DFT results

Crystal	System	Method	net μ_spin per cell [μ_B]	Largest on-site spin moment [μ_B]
rock-salt magnesium sulfide	Sb_S, 1/27 substitution	MS2	1	0.258